First-principles data

P substituting for N in Sr4CaB3N6 (Im-3m) (1 in 12) was studied in r2SCAN meta-GGA, where its density of states within about 0.4 eV of the Fermi level equals 0.288 states/eV per atom.
A sheet of beta-TeI (C2/m) (2 layers) was studied in HSE06+D3(BJ), where its electron affinity equals 4.8 eV.
a (110)-oriented InSn$_2$Te$_4$ surface (I-42d, no. 122) (7.4 Å thick film) was studied in r2SCAN meta-GGA, where its surface energy equals 0.3 J/m2.
Within SevenNet-l3i5 (machine-learned potential), Cs$_2$TeI$_4$ (I4/mmm, no. 139) is found to have a shear modulus (Hill average) of 3.54 GPa, a Young's modulus (Hill average) of 9.03 GPa, an elastic constant C11 of 10.93 GPa, an elastic constant C12 of 3.87 GPa, an elastic constant C13 of 4.58 GPa and an elastic constant C33 of 12.05 GPa.
Within GW (G0W0 from r²SCAN), a neutral B interstitial in rhombohedral BN (supercell size: 50 atoms) is found to have a calculated gap between filled and empty levels of 2.004 eV.
Ba2LaFeO6 (Fm-3m) was studied in HSE06 hybrid DFT (remark: not the ground state; doubtful: two programs disagree under PBEsol), where its calculated band gap equals 2.0 eV.
Experiment gives undoped Al2Se3 (defect wurtzite, P63mc) a band gap of 3.1 eV (300 K). Within r2SCAN meta-GGA, a substitutional In impurity at the Al site in Al$_2$Se$_3$ (I4$_1$md, no. 109) (on 1 of 16 sublattice sites) is found to have a calculated widest gap near the Fermi level of 2.783 eV and a calculated gap between filled and empty levels of 2.783 eV.
Within HSE06 hybrid DFT, the (10-11) surface of Cu7In6 (R-3m) (4.4 Å film) is found to have a calculated band gap of 0.0 eV.
Within DFT (PBEsol), SrZnSi (P-6m2) is found to have a calculated band gap of 0.0 eV.
a (100)-oriented TaPd surface (P4/nmm, no. 129) (9.8 Å thick film) was studied in r2SCAN meta-GGA, where its density of states within about 0.2 eV of the Fermi level equals 0.947 states/eV per atom.
ordered Ba$_{0.5}$Sr$_{0.5}$LaVO$_4$ (Amm2, no. 38) was studied in HSE06 hybrid DFT (remark: doubtful: it includes the strain energy of another functional's geometry), where its formation energy equals -3.1 eV/atom.
Within MACE-MPA-0 (machine-learned potential), a neutral Sb vacancy defect in Ni$_9$Zn$_2$Sb (P4/mmm, no. 123) (48-atom cell, μ$_i$ = μ$_i$(pure element)) is found to have a formation energy of 2.6 eV.
Within DFT-LDA, a substitutional Hg impurity at the Au site in PdAu (R-3m, no. 166) (on 1 of 16 sublattice sites) (remark: doubtful: it includes the strain energy of another functional's geometry) is found to have a substitution energy of -0.9 eV.
A substitutional Zr impurity at the Hf site (14-fold site) in Hf$_4$O (C2/c, no. 15) (on 1 of 24 sublattice sites) was studied in PET-MAD-S 1.6 (machine-learned potential), where its substitution energy equals -0.1 eV.
Within DD-PBE0, CaZn$_7$O$_8$ (P3m1, no. 156) is found to have a calculated widest gap near the Fermi level of 2.961 eV and a calculated gap between filled and empty levels of 2.961 eV.
CsCuCdS2 (Cmme) was studied in DSH, where its calculated band gap equals 4.1 eV.